According to r2SCAN, off-center N on the Si site in tetragonal Ta2Si (ditantalum silicide) (I4/mcm) has a relaxation volume (192-site supercell) of -3.3 Å³, a distance from the defect atom to the nearest Ta atom of 1.99 Å, a displacement of the N defect atom from the center of its site of 0.87 Å and a Bader charge of the N defect atom of -1.57 e.
According to r²SCAN+rVV10, a Si atom (bonded to 3 N, and to 2 Rh of the surface) of intact adsorbed SiH(NMe2)3 on clean Rh(111) surface (coverage 1.01 per nm²) (remark: partly dissociated, with a bond stretched by over 18%; at best metastable, as a reacted form is lower) has a shortest bond length Si-N of 1.76 Å, a longest bond length Si-N of 2.02 Å, a shortest bond length Si-Rh (to the surface) of 2.29 Å, a longest bond length Si-Rh (to the surface) of 2.58 Å and a height above the adsorbate-free surface's top heavy atom of 2.1 Å.
According to r²SCAN-D4//ωB97X-D3(BJ), the gas-phase electron-impact dissociative ionization LaBr3 + e⁻ → Br⁺ + LaBr2 + 2e⁻ (remark: not checked against measurements) has a thermochemical threshold energy at 0 K of 16.48 eV.
At the r²SCAN (VASP) level, the Al vacancy at the intrinsic stacking fault on (111) in cubic Al (aluminum) (Fm-3m) shows a relaxation volume (far from the fault) of -3.4 Å³.
At the r²SCAN+rVV10 on r²SCAN geometries level, interstitially incorporated Al in amorphous Y2O3 (mean over cells' lowest sites) (remark: not checked against measurements; a learned potential made the glass; charge or spin leaves the guest in some cells; a charge between them is left out, as it didn't stay on the guest) shows a transition level above valence band (+3/+1) of 3.39 eV.
At the rev-vdW-DF2//r²SCAN+rVV10 level, the reaction Ge2H6(g) → GeH3* + GeH3* (dissociative adsorption; the two halves go to facing atoms of two dimer rows) at whichever two nearby dimer atoms give the lowest path (bare Si and bare Si) on clean Ge(001)-(2×1) with a top layer of Si (2.56 nm² cell) (remark: not checked against measurements; a state with two lone dangling bonds may have a lower, spin-polarized form) shows a reaction energy (from the separated reactants to the product) of -1.81 eV.
According to ωB97M-V/SMD//B3LYP-D4, aq. H2O2 oxidation of Si(OH)3-GeH3 (Si-Ge bond, SiGe cluster model) (3 further explicit waters, etchant at 1 mol/L, multistep oxidation) (remark: this method missed its lab check) has an electronic energy of the reactant complex relative to the separated reactants of -43.7 kJ/mol, an electronic energy of the first transition state relative to the separated reactants (Si-O forms and H transfer) of 12.2 kJ/mol, an electronic energy of the intermediate relative to the separated reactants (adduct) of 7.5 kJ/mol, an electronic energy of the second transition state relative to the separated reactants (Ge-O forms, Si-Ge breaks, O-O breaks and 2 H transfers) of 31.6 kJ/mol and an electronic energy of the product complex relative to the separated reactants of -522.8 kJ/mol.
At the harmonic transition-state theory on r²SCAN+rVV10//rev-vdW-DF2 level, the reaction Mo(PhEt)2* → Mo(cyclo[C(CHCH3)CHCHCHCHCH])(PhEt)* + H* on Mo(110) precovered with 4.6 H per nm² (1.75 nm² cell, PhEt: ethylbenzene) (remark: the same calculation in rev-vdW-DF2 missed its lab check on clean surfaces' barriers; may be too fast, as any rise to the separated fragments isn't counted) shows a log10 of the forward rate constant in s⁻¹ (200 °C) of 12.0, a log10 of the forward rate constant in s⁻¹ (300 °C) of 12.2 and a log10 of the forward rate constant in s⁻¹ (400 °C) of 12.4.
At the LAK on r²SCAN geometries level, an O atom (bonded to 1 In, 1 Ga and 2 Zn at 1.90 to 2.12 Å) in amorphous InGaZnO_x (In/Ga/Zn molar ratio 2/1/3) (defect-free, quenched sample 2) (remark: such values missed their lab check; a learned potential made the glass) shows a quadrupole coupling C_Q of ¹⁷O of -3.11 MHz.
At the r²SCAN+rVV10 level, wurtzite AlN with Si on 6.25% of the cation sites and compensating vacancies on 2.08% of the cation sites ((0001) film at +2% biaxial strain, one quasi-random Al44Si3N48 cell) shows an effective coordination number of Al of 4.0, a mean bond length of Al of 1.904 Å, an effective coordination number of Si of 3.9, a mean bond length of Si of 1.779 Å, an effective coordination number of N of 3.9 and a mean bond length of N of 1.893 Å.
According to r2SCAN, oxygen interstitial defect in a-In-Zn-O, In/Zn = 1/2 (mean over sites) (remark: a learned potential made the glass; not checked against measurements, and a related check on crystals missed) has a transition level above valence band (0/-2) of 0.44 eV.
According to rev-vdW-DF2, the reaction Ti(CH2)* → Ti* + CH2* on Al-terminated Al3Ti(110) (remark: the program warned about an electronic state) has a Ti-C distance in the transition state (breaking bond) of 4.17 Å, a magnitude of the transition state's imaginary frequency (rigid slab) of 41 cm-1, a net Bader charge on the adsorbate in the transition state of -0.93 e and a zero-point correction to the forward barrier of -0.02 eV.
At the transition-state theory on rev-vdW-DF2//r²SCAN+rVV10 level, the reaction N-MoF5* + NH3 → N-MoF4(NH2)* + HF (co-reactant's ligand exchange; following N-H* + MoF6 → N-MoF5* + HF; the grafted Mo is bonded to one N of the surface; one surface proton has also moved) on β-Si3N4(0001) substrate with reactive-site densities of 6.0 NH2/nm² and 6.0 NH/nm² (1.50 nm² cell) (remark: r2SCAN+rVV10 missed its lab check on barriers; the products lie above the transition state; the saddle may be that of another motion) shows a log10 of the rate of crossing the barrier in s⁻¹ (from the gas at 1 Torr, per free site, 100 °C) of -3.4, a log10 of the rate of crossing the barrier in s⁻¹ (from the gas at 1 Torr, per free site, 200 °C) of -2.5, a log10 of the rate of crossing the barrier in s⁻¹ (from the gas at 1 Torr, per free site, 300 °C) of -2.0, a log10 of the rate of crossing the barrier in s⁻¹ (from the gas at 1 Torr, per free site, 400 °C) of -1.6, a log10 of the rate constant of crossing the barrier in s⁻¹ (from the adsorbed state, 100 °C) of 1.9 and a log10 of the rate constant of crossing the barrier in s⁻¹ (from the adsorbed state, 200 °C) of 3.7.
At the r²SCAN-D4//PBE0-D3(BJ) level, the gas-phase reaction Zr(NMe2)3(NEt2) → Zr(NHEt)(NMe2)3 + C2H4 (remark: not checked against measurements) shows an activation enthalpy at 298 K (one step) of 260.3 kJ/mol.
At the LAK on r²SCAN geometries level, an O atom (bonded to 2 In and 2 Zn; 2.70 Å from the defect) at an O vacancy (charge +2; the missing O was bonded to 2 In and 1 Zn; nearest metals Zn at 2.0 Å, In at 2.1 Å, In at 2.3 Å, Zn at 2.7 Å and Zn at 3.1 Å) in non-crystalline InGaZnO4 (remark: such values missed their lab check; a learned potential made the glass) shows a quadrupole coupling C_Q of ¹⁷O of -2.62 MHz.
According to harmonic transition-state theory on optB88-vdW//rev-vdW-DF2, the reaction hfac* + HI* → Hhfac* + I* on Ir(111) (Hhfac: hexafluoroacetylacetone (enol), hfac: hexafluoroacetylacetonate) (remark: the same calculation in rev-vdW-DF2 missed its lab check on barriers) has a log10 of the forward rate constant in s⁻¹ (200 °C, per site at unit coverages) of 12.3, a log10 of the forward rate constant in s⁻¹ (300 °C, per site at unit coverages) of 12.3, a log10 of the forward rate constant in s⁻¹ (400 °C, per site at unit coverages) of 12.2 and a log10 of the backward rate constant in s⁻¹ (300 °C, per site at unit coverages) of -0.4.
According to rev-vdW-DF2 on r²SCAN+rVV10 geometries, the reaction Si-C + NH3 → Si-NH2 + H-C of one molecule with one Si-C bond in amorphous SiOCN with 11 at.% H (Si40O40N18C10H14 model) (at one 1.98 Å bond picked for a low transition state and for a low product, with the attacked Si bonded to 2 O, 1 N and 1 C, and the leaving C to 2 H and 2 Si at angles of 97°, 109° and 140° to the bond) (remark: not checked against measurements; the glass is a bond-switching model; other bonds change too) has an energy of the molecule beside the bond before it reacts (relative to the free gas and the empty glass) of -0.28 eV.
According to scalar-relativistic CCSD(T), a pair of neutral Ne and Pd atoms in vacuum (lowest electronic state found, head-on collision, by centre-of-mass energy) (remark: not checked against measurements) has a distance of closest approach (at 1000 eV) of 0.4846 Å and a distance of closest approach (at 3000 eV) of 0.3178 Å.
According to HSE06, substitutional Mg on the Hf site in the TiN(001)/m-HfO2(010)/TiN(001) MIM stack, O-rich by 3.7 per nm² (3.2 Å from the electrode's outer plane at interface 1, in the monoclinic HfO2, at a site bonded to 6 O, 9.4×10¹³ per cm²) (remark: one site in one model) has a number of Bader electrons that the electrode gains from the defect of -0.74 and a Bader charge of the Mg atom of 1.76 e.
According to transition-state theory on optB88-vdW//r²SCAN+rVV10, the reaction MoCl5 → MoCl4* + Cl* at a full inhibitor layer of acetic acid (bound by AcOH + OH* → C2H3O2* + H2O; 3.9 per nm²), less one molecule per cell, on amorphous Ta2O5 surface with an OH density of 4.7 nm⁻² (1.27 nm² cell, gas at 10 Pa) (remark: not checked against measurements; one patch of a glass that a learned potential made; the slab has a lower form; with estimated vibrations) has a log10 of the rate constant of the reaction from the adsorbed state in s⁻¹ (400 °C) of 6.4.
According to LDA, AlN (wurtzite), In content 25% of all cation sites, In in alternate (0001) layers only (stress-free, Al36In12N48 cell, single domain) (remark: not checked against measurements) has an elastic constant C11 of 332 GPa, an elastic constant C12 of 132 GPa, an elastic constant C13 of 108 GPa, an elastic constant C33 of 356 GPa and an elastic constant C44 of 87 GPa.
According to TASK on r²SCAN geometries, InAs (space group F-43m) doped with 2.8×10²⁰ cm⁻³ Sn occupying 1.56% of the In sublattice (periodic array of neutral dopants, at the undoped r2SCAN+rVV10 lattice, no spin-orbit coupling) (remark: the same calculation in HSE06 missed its lab check) has a theoretical change in the band gap on doping (between the host-like band edges) of -0.048 eV.
At the scalar-relativistic PBE0 level, an isolated pair of neutral Ge and Rb atoms (lowest electronic state found, relative to the separate atoms) (remark: not checked against measurements) shows an interaction energy (1.3 Å apart) of 45.13 eV, an interaction energy (1.4 Å apart) of 30.90 eV, an interaction energy (1.5 Å apart) of 21.26 eV, an interaction energy (1.6 Å apart) of 14.71 eV, an interaction energy (1.8 Å apart) of 7.110 eV and an interaction energy (2 Å apart) of 3.387 eV.
At the HSE06 on r²SCAN geometries level, an O atom (neighbours Ga at 1.87 Å (which has 4 O), Ga at 1.87 Å (4 O), Ga at 1.91 Å (3 O); 3.04 Å from the defect) at an O vacancy holding one H (charge 0; as H on metal; the missing O was bonded to 1 Ga and 3 Zn; nearest metals Ga at 2.0 Å, Zn at 2.0 Å, Zn at 2.3 Å, Zn at 2.6 Å and Ga at 3.5 Å) in a-GaZnO (Ga:Zn = 1:2) (remark: not checked against measurements; a learned potential made the glass; this form is never the stable one in HSE06) shows an isotropic ¹⁷O hyperfine coupling of -91.0 MHz, a principal ¹⁷O hyperfine value (smallest in size) of -82.0 MHz, a principal ¹⁷O hyperfine value (middle in size) of -82.0 MHz and a principal ¹⁷O hyperfine value (largest in size) of -109 MHz.